First-principles data

We ran r²SCAN+rVV10 on SrPdGe3 (I4mm) and found that its volume is 20.4 Å3/atom.
When Rb2LaBiS4 (P2/m) (at 4 GPa) is calculated with PBEsol, the volume is 26.6 Å3/atom.